Computed values

crystal & space group & system & theory & remark & result \\
\hline
diamond cubic Si & Fd-3m & Se on Si's site next to Te on Si's site, net spin 1 μB at charge +1 and 0 μB at charge 0 & DD-r2SCAN & depends on the cell's size & transition level ε(+/0) measured from the VBM 1.00 eV; transition level ε(+/0) measured down from the CBM 0.14 eV \\
trigonal yttrium oxyfluoride & - & calcium at the yttrium position & r2SCAN with HSE06 band edges + a polaron self-interaction correction & the host's gap may be too narrow; the carriers probably lie mostly on the host's atoms; this method missed its lab check & transition level ε(0/−) measured from the VBM 1.55 eV; transition level ε(0/−) measured down from the CBM 5.08 eV \\
2H-tungsten diselenide & - & molybdenum in an interstitial position & DD-RSH-CAM & a lower state may be missing; less sure for a partly filled d or f shell; this method missed its lab check & transition level ε(2+/+) measured from the VBM 0.45 eV; transition level ε(2+/+) measured down from the CBM 1.06 eV \\
gallium arsenide (GaAs) & - & beryllium at the gallium position neighboring a gallium vacancy, total spin moment of 2 μB in the -2 charge state and 1 μB in the -3 charge state & DFT-HSE06 & the pair isn't bound at some charges & transition level ε(2−/3−) measured from the VBM 0.67 eV; transition level ε(2−/3−) measured down from the CBM 0.68 eV \\
zinc selenide (ZnSe) & - & aluminum at the zinc position neighboring a zinc vacancy, most favourable atomic arrangement for each defect charge & DFT-r2SCAN & not checked against measurements & transition level ε(0/−) measured from the VBM 0.18 eV; pressure coefficient of the (0/-1) charge transition level with respect to the valence band edge -7 meV/GPa; ∂(E$_{CBM}$ − ε(0/-1))/∂P 73 meV/GPa \\
interstitial Pt in amorphous InGaZnO$_{4}$ & - & most stable site in each amorphous cell, cell-averaged & PBEsol on r2SCAN geometries & not checked against measurements; a learned potential made the glass & transition level ε(4+/2+) measured from the VBM 0.04 eV \\
zincblende zinc sulfide & F-43m & chromium in an interstitial position & r2SCAN with HSE06 band edges & a lower state may be missing; less sure for a partly filled d or f shell; a charge may not be stable; an unsure finite-size correction; the host's gap may be too narrow & transition level ε(3+/2+) measured from the VBM 0.15 eV; transition level ε(3+/2+) measured down from the CBM 3.23 eV \\
3C-SiC & F-43m & N on C's site next to a vacancy of Si, in its lowest form at each charge & DD-r2SCAN & the spin is unsure; not checked against measurements & transition level ε(0/−) measured from the VBM 1.80 eV; pressure coefficient of the (0/-1) charge transition level with respect to the valence band edge -6 meV/GPa; ∂(E$_{CBM}$ − ε(0/-1))/∂P 4 meV/GPa \\
ordered In$_{0.5}$Al$_{0.5}$P & P-4m2 & hafnium at the aluminum position & DD-RSH-CAM & spin-orbit coupling matters here, and is left out; less sure for a partly filled d or f shell; a lower state may be missing; a charge may not be stable; this method missed its lab check & transition level ε(0/−) measured from the VBM 2.34 eV; transition level ε(0/−) measured down from the CBM 0.03 eV \\
interstitial Ti in amorphous Si$_{3}$N$_{4}$ & - & most stable site in each amorphous cell, cell-averaged & PBEsol on r2SCAN geometries & not checked against measurements; a learned potential made the glass; the guest binds to a flaw of the glass in some cells; charge or spin leaves the guest in some cells; this method may prefer other sites & transition level ε(3+/2+) measured from the VBM 0.69 eV; transition level ε(2+/+) measured from the VBM 1.17 eV \\
adatom of vanadium on free-standing monolayer 2H-MoS2 & - & - & DFT-HSE06 & a charge is only barely stable; such values missed their lab check & transition level ε(2+/+) measured from the VBM 0.10 eV; transition level ε(2+/+) measured down from the CBM 2.12 eV; vacuum-referenced (+2/+1) charge transition level -6.28 eV \\
ordered Mg$_{0.25}$Zn$_{0.75}$Se & P-43m & iron in an interstitial position, ordered phase of the alloy & r2SCAN with HSE06 band edges & a lower state may be missing; less sure for a partly filled d or f shell; the host's gap may be too narrow & transition level ε(2+/+) measured from the VBM 1.06 eV; transition level ε(2+/+) measured down from the CBM 1.57 eV; transition level ε(+/0) measured from the VBM 2.54 eV; transition level ε(+/0) measured down from the CBM 0.10 eV \\
gallium nitride (GaN) & - & calcium at the gallium position neighboring silicon at the gallium position, total spin moment of 1 μB in the +1 charge state and 0 μB in the 0 charge state & DFT-r2SCAN & one charge would lose its carrier to a band; this method missed its lab check & transition level ε(+/0) measured from the VBM -0.12 eV; transition level ε(+/0) measured down from the CBM 2.48 eV \\
cubic strontium titanate & - & palladium in an interstitial position & DFT-HSE06 & a lower state may be missing; less sure for a partly filled d or f shell; the host's gap is unsure; this method missed its lab check & transition level ε(2+/+) measured from the VBM 2.76 eV; transition level ε(2+/+) measured down from the CBM 0.57 eV; transition level ε(+/0) measured from the VBM 3.14 eV; transition level ε(+/0) measured down from the CBM 0.20 eV \\
Ti at the Mo site of a free-standing 2H-phase Janus MoSSe monolayer & - & - & r2SCAN+rVV10 & such values missed their lab check & transition level ε(−/2−) measured from the VBM 1.62 eV; transition level ε(−/2−) measured down from the CBM 0.05 eV; vacuum-referenced (-1/-2) charge transition level -4.26 eV \\
beta-Si3N4 & P63/m & Hf on Si's site next to interstitial O, net spin 1 μB at charge -1 and 0 μB at charge -2, in a metastable form at charge -2 & DFT-r2SCAN & one charge is never the lowest (negative U); this method missed its lab check & transition level ε(−/2−) measured from the VBM 1.75 eV; transition level ε(−/2−) measured down from the CBM 3.24 eV \\
alpha-alumina & - & germanium at the aluminum position neighboring an oxygen interstitial, most favourable atomic arrangement for each defect charge & DFT-r2SCAN & not checked against measurements & transition level ε(−/3−) measured from the VBM 5.24 eV; pressure coefficient of the (-1/-3) charge transition level with respect to the valence band edge 45 meV/GPa; ∂(E$_{CBM}$ − ε(-1/-3))/∂P 5 meV/GPa \\
a-SiO$_{2}$ (low density) containing one interstitial Mo atom & - & most stable site in each amorphous cell, cell-averaged & r2SCAN+rVV10 on r2SCAN geometries & not checked against measurements; the glass is a bond-switching model & transition level ε(2+/+) measured from the VBM 2.36 eV; transition level ε(+/0) measured from the VBM 3.59 eV \\
aluminum antimonide (AlSb) & - & cadmium at the aluminum position & DFT-HSE06 & spin-orbit coupling matters here, and is left out; may be too deep; not converged with the cell's size; not checked against measurements & transition level ε(0/−) measured from the VBM 0.27 eV; transition level ε(0/−) measured down from the CBM 1.48 eV \\
rhombohedral LaAlO3 & R-3c & Mg on Al's site next to N on O's site, in its lowest form at each charge & DFT-r2SCAN & one charge would lose its carrier to a band; not checked against measurements & transition level ε(4+/3+) measured from the VBM -0.32 eV \\
ferroelectric lithium niobate & R3c & copper at the niobium position & DD-RSH-CAM & less sure for a partly filled d or f shell; the carriers may be the host's own; a charge may not be stable; this method missed its lab check & transition level ε(4+/3+) measured from the VBM 1.73 eV; transition level ε(4+/3+) measured down from the CBM 4.47 eV \\
ordered AlSb$_{0.125}$As$_{0.875}$ & F-43m & silicon at the arsenic position, ordered-alloy cell, site 4b, Al coordination number 4, mean interatomic distance to these Al atoms 2.48 Å & DD-RSH-CAM + a hydrogenic model with r2SCAN's band mass & this method missed its lab check & transition level ε(0/−) measured from the VBM 0.08 eV; transition level ε(0/−) measured down from the CBM 1.71 eV \\
ordered In$_{0.25}$Al$_{0.75}$P & P-43m & hafnium at the aluminum position, ordered phase of the alloy & r2SCAN with HSE06 band edges + a polaron self-interaction correction & spin-orbit coupling matters here, and is left out; less sure for a partly filled d or f shell; the host's gap may be too narrow; this method missed its lab check & transition level ε(+/0) measured from the VBM 1.84 eV; transition level ε(+/0) measured down from the CBM 0.57 eV \\
wurtzite beryllium oxide & P6$_{3}$mc & fluorine at the oxygen position neighboring an oxygen vacancy, most favourable atomic arrangement for each defect charge & DD-r2SCAN & its two charges lie on unlike sites or axes; not checked against measurements & transition level ε(+/0) measured from the VBM 8.42 eV; pressure coefficient of the (+1/0) charge transition level with respect to the valence band edge 10 meV/GPa; ∂(E$_{CBM}$ − ε(+1/0))/∂P 41 meV/GPa \\
alpha-Ga2O3 & R-3c & interstitial Ag & DFT-HSE06 & a lower state may be missing; less sure for a partly filled d or f shell; the carriers may be the host's own; a charge may not be stable; the host's gap may be too narrow; the guest may have taken a host atom's site; this method missed its lab check & transition level ε(4+/3+) measured from the VBM 0.40 eV; transition level ε(4+/3+) measured down from the CBM 4.24 eV \\
an extra Ag atom in amorphous SiO2 with one OH group to six Si & - & mean over cells' lowest sites & PBEsol on r2SCAN geometries & not checked against measurements; the glass is a bond-switching model; an electronic state is unsure; inside a band & transition level ε(2+/+) measured from the VBM -0.81 eV \\
hexagonal molybdenum ditelluride & - & iodine at the tellurium position & r2SCAN+rVV10 with HSE06 band edges & this method missed its lab check & transition level ε(+/0) measured from the VBM 1.01 eV; transition level ε(+/0) measured down from the CBM 0.18 eV \\
galena (lead sulfide) & - & boron at the sulfur position & r2SCAN+rVV10 with HSE06 band edges & spin-orbit coupling matters here, and is left out; this method missed its lab check & transition level ε(3+/3−) measured from the VBM 0.46 eV; transition level ε(3+/3−) measured down from the CBM 0.34 eV \\
aluminum nitride (AlN) & - & chromium at the aluminum position, total spin moment of 1 μB in the +2 charge state and 2 μB in the +1 charge state & DD-r2SCAN & - & transition level ε(2+/+) measured from the VBM 0.34 eV; transition level ε(2+/+) measured down from the CBM 6.31 eV \\
ordered Mg$_{0.75}$Cd$_{0.25}$Te & P-43m & zirconium at the magnesium position, ordered phase of the alloy & G₀W₀@r2SCAN + r2SCAN+rVV10 relaxation energies & spin-orbit coupling matters here, and is left out; less sure for a partly filled d or f shell; the host's gap may be too narrow; not converged with the cell's size; not checked against measurements & transition level ε(2+/+) measured from the VBM 1.54 eV \\
monoclinic ZrO2 & P21/c & La on Zr's site next to N on O's site, in its lowest form at each charge & DFT-r2SCAN & not checked against measurements & transition level ε(3+/+) measured from the VBM 0.82 eV; pressure coefficient of the (+3/+1) charge transition level with respect to the valence band edge -13 meV/GPa; ∂(E$_{CBM}$ − ε(+3/+1))/∂P 14 meV/GPa \\
BiSbTe$_{3}$ & P2/m & gold in an interstitial position, ordered phase of the alloy & HSE06 + a hydrogenic model with r2SCAN's band mass & an unsure finite-size correction; a lower state may be missing; spin-orbit coupling matters here, and is left out; less sure for a partly filled d or f shell; this method missed its lab check & transition level ε(+/0) measured from the VBM 0.63 eV; transition level ε(+/0) measured down from the CBM 0.00 eV \\